formula & space group & theory & remark & formation energy [eV per atom] \\
\hline
Bi2Te2ICl & P3m1 & r²SCAN-L & doubtful: it includes the strain energy of another functional's geometry & -0.59 \\